| Compound | Symmetry | Theory | Remark | Calculated band gap Eg [eV] |
|---|---|---|---|---|
| Li2SO4·H2O | P21 | HSE06 hybrid DFT | - | 7.82 |
| CsCu2AuF8 | C2/m | r2SCAN meta-GGA | - | 1.12 |
| cubic Ti2FeOs | #225 | r2SCAN meta-GGA | - | 0.00 |
| TmCuTeS | P21/c | r2SCAN meta-GGA | 4f levels left out | 0.75 |
| monoclinic SbAsTe2I2 | #8 | HSE06 hybrid DFT | - | 1.09 |
| tetragonal OsHg | #123 | r2SCAN meta-GGA | - | 0.00 |
| calcium ferrite-type NaV2O4 | - | r2SCANh | - | 0.00 |
| NaSbF6 | R-3 | HSE06 hybrid DFT | - | 7.83 |
| rhombohedral Be2AuCrO4 | #166 | r2SCAN+U | - | 1.61 |
| KBaGaTe5 | I4 | HSE06 hybrid DFT | - | 1.02 |
| Mo4Ni5Si3 | P2/m | r2SCAN meta-GGA | - | 0.00 |
| rhombohedral VMoF6 | #148 | r2SCAN meta-GGA | - | 0.54 |